formula & space group & functional & result \\
\hline
TiTeS & P3m1 & DFT-r2SCAN & smallest principal plasma frequency 0.19 eV; maximum directional plasma frequency ω_p,max 2.11 eV; rms Fermi velocity 2.45 10⁵ m/s; resistivity × mean free path (ρλ) 47.5 10⁻¹⁶ Ω m²; resistivity × electron MFP, best axis 32.0 10⁻¹⁶ Ω m²; signed spin polarisation of the current (majority +, minority −) 0.0 % \\
Mg₃Rh₈Tl₄Sn₃ & P4/mmm & DFT-r2SCAN & smallest principal plasma frequency 3.55 eV; maximum directional plasma frequency ω_p,max 3.89 eV; rms Fermi velocity 5.54 10⁵ m/s; resistivity × mean free path (ρλ) 22.4 10⁻¹⁶ Ω m²; resistivity × electron MFP, best axis 21.4 10⁻¹⁶ Ω m²; product of bulk resistivity and mean free path along the least favourable axis 22.9 10⁻¹⁶ Ω m² \\